Q: What does r2SCAN give for Ta2Rh6B (Fm-3m)?
A: The density ρ is 13.32 g/cc, the energy relative to competing phases is 1 meV per atom, the E$_{coh}$ is 6.71 eV/atom and the electronic DOS g(E$_F$) is 0.53 per eV per atom.

Q: What does r2SCAN give for Ti$_6$BiSb (Pm-3)?
A: The density ρ is 7.01 g/cc, the energy relative to competing phases is 3 meV per atom, the E$_{coh}$ is 4.43 eV/atom and the electronic DOS g(E$_F$) is 0.58 per eV per atom.

Task: estimate the r²SCAN+rVV10 result for Cd$_2$MnBr$_6$ (P-31m).
Answer: density ρ 5.00 g/cc, energy relative to competing phases 3 meV per atom and E$_{coh}$ 2.77 eV/atom

In the lab, LuCu5S4 (hexagonal Cu5RTe4 type) shows a density of 5.77 g/cm³ (direct density measurement).
Q: What does PBE give for LuCu$_5$S$_4$ (P2/c)?
A: The density ρ is 6.10 g/cc, the energy relative to competing phases is 35 meV per atom and the E$_{coh}$ is 4.00 eV/atom.

Task: estimate the r²SCAN+D4 result for Y$_2$GeI$_2$ (P-3m1).
Answer: density ρ 5.06 g/cc and energy relative to competing phases -58 meV per atom

Task: estimate the r²SCAN+rVV10 result for IrSBr$_5$ (P-1).
Answer: density ρ 5.31 g/cc and E$_{coh}$ 2.84 eV/atom

Q: What does r2SCAN give for MnCo$_2$PdN (P4/mmm)?
A: The density ρ is 8.56 g/cc, the energy relative to competing phases is 30 meV per atom, the E$_{coh}$ is 4.54 eV/atom and the electronic DOS g(E$_F$) is 0.50 per eV per atom.

Task: estimate the r2SCAN result for Sr$_2$Pd$_3$O$_4$Cl$_2$ (I4/mmm).
Answer: density ρ 5.01 g/cc, energy relative to competing phases 253 meV per atom, E$_{coh}$ 4.19 eV/atom and electronic DOS g(E$_F$) 0.39 per eV per atom

Task: estimate the r2SCAN result for Ir$_2$F$_9$ (P1).
Answer: density ρ 6.10 g/cc, energy relative to competing phases 35 meV per atom, E$_{coh}$ 3.58 eV/atom and electronic DOS g(E$_F$) 0.26 per eV per atom

Task: estimate the r2SCAN result for KAu$_4$In$_4$ (I422).
Answer: density ρ 9.07 g/cc, E$_{coh}$ 2.99 eV/atom and electronic DOS g(E$_F$) 0.21 per eV per atom

As measured, K2ReBr6 (J1_1 type, Fm-3m) has a density of 4.4 g/cm³ (X-ray density).
Q: What does r²SCAN+rVV10 give for K2ReBr6 (I4/m)?
A: The density ρ is 4.54 g/cc, the energy relative to competing phases is -74 meV per atom and the E$_{coh}$ is 3.26 eV/atom.

Task: estimate the r2SCAN result for GdZnAl (P63/mmc).
Answer: density ρ 6.59 g/cc, energy relative to competing phases 16 meV per atom, E$_{coh}$ 3.50 eV/atom and electronic DOS g(E$_F$) 0.43 per eV per atom

Task: estimate the r2SCAN result for V$_2$BS (P6$_3$/mmc).
Answer: density ρ 5.22 g/cc, energy relative to competing phases 284 meV per atom, E$_{coh}$ 5.46 eV/atom and electronic DOS g(E$_F$) 0.49 per eV per atom

Task: estimate the r2SCAN result for NaAuSb (Pmmn).
Answer: density ρ 7.47 g/cc, E$_{coh}$ 2.74 eV/atom and electronic DOS g(E$_F$) 0.14 per eV per atom

Q: What does r²SCAN+rVV10 give for KCu4As2 (R-3m)?
A: The density ρ is 6.01 g/cc, the energy relative to competing phases is -22 meV per atom, the E$_{coh}$ is 3.59 eV/atom and the electronic DOS g(E$_F$) is 0.28 per eV per atom.

Q: What does r2SCAN give for HfIr3B4 (P63/m)?
A: The density ρ is 15.20 g/cc, the energy relative to competing phases is 20 meV per atom, the E$_{coh}$ is 7.12 eV/atom and the electronic DOS g(E$_F$) is 0.29 per eV per atom.

Task: estimate the r²SCAN+U result for Rb$_2$MnBr$_4$ (P4/mmm).
Answer: density ρ 3.28 g/cc and energy relative to competing phases 96 meV per atom

As measured, LuSF (hexagonal β, P63/mmc) has a density of 6.73 g/cm³ (X-ray density).
Task: estimate the PBE result for LuSF (P6$_3$mc).
Answer: density ρ 6.67 g/cc, energy relative to competing phases 29 meV per atom and E$_{coh}$ 5.68 eV/atom

Q: What does r2SCAN give for Mg3ScN3 (P63/mmc)?
A: The density ρ is 3.14 g/cc, the energy relative to competing phases is 94 meV per atom and the E$_{coh}$ is 4.55 eV/atom.

Task: estimate the r²SCAN+U result for La$_2$NiCoO$_6$ (R-3).
Answer: density ρ 7.13 g/cc and energy relative to competing phases -15 meV per atom

Task: estimate the PBE result for BaRhBi (P6$_3$/mmc).
Answer: density ρ 7.94 g/cc, energy relative to competing phases 134 meV per atom, E$_{coh}$ 3.85 eV/atom and electronic DOS g(E$_F$) 1.23 per eV per atom

Task: estimate the PBE result for Li$_8$Ag$_3$O$_8$ (Pmm2).
Answer: density ρ 3.93 g/cc, energy relative to competing phases 156 meV per atom, E$_{coh}$ 3.54 eV/atom and electronic DOS g(E$_F$) 0.21 per eV per atom

Q: What does r2SCAN give for Mn$_2$RhHg (I4/mmm)?
A: The density ρ is 10.88 g/cc, the E$_{coh}$ is 3.28 eV/atom and the electronic DOS g(E$_F$) is 0.284 per eV per atom.

Task: estimate the r2SCAN result for Mg2CdWO6 (R3).
Answer: density ρ 6.45 g/cc, energy relative to competing phases 27 meV per atom and E$_{coh}$ 5.36 eV/atom

Task: estimate the PBE result for Ag3GdCl6 (R-3).
Answer: density ρ 2.54 g/cc, energy relative to competing phases 34 meV per atom and E$_{coh}$ 3.17 eV/atom

In experiments on ZrCl3 (phase not stated), the density is 3.05 g/cm³.
Task: estimate the r²SCAN+D4 result for ZrCl$_3$ (R-3c).
Answer: density ρ 3.25 g/cc, energy relative to competing phases 98 meV per atom and electronic DOS g(E$_F$) 0.24 per eV per atom

Task: estimate the r2SCAN result for Li$_3$Mg$_2$RuO$_6$ (C2/m).
Answer: density ρ 4.04 g/cc, energy relative to competing phases -4 meV per atom and E$_{coh}$ 4.82 eV/atom

Task: estimate the r2SCAN result for Os$_2$FeSn (Fm-3m).
Answer: density ρ 15.32 g/cc, energy relative to competing phases 305 meV per atom, E$_{coh}$ 5.74 eV/atom and electronic DOS g(E$_F$) 0.47 per eV per atom

Task: estimate the r2SCAN result for FeRh$_2$Cd (Fm-3m).
Answer: density ρ 10.51 g/cc, energy relative to competing phases 91 meV per atom, E$_{coh}$ 4.30 eV/atom and electronic DOS g(E$_F$) 0.34 per eV per atom

Q: What does r2SCAN give for RbFe2S3 (Cmcm)?
A: The density ρ is 3.35 g/cc, the energy relative to competing phases is -41 meV per atom and the E$_{coh}$ is 4.09 eV/atom.

Task: estimate the r²SCAN+U result for BaLaCrO$_4$ (I4mm).
Answer: density ρ 6.59 g/cc and energy relative to competing phases 6 meV per atom

Q: What does r²SCAN+rVV10 give for RbLuSe$_2$ (R-3m)?
A: The density ρ is 5.98 g/cc and the energy relative to competing phases is -189 meV per atom.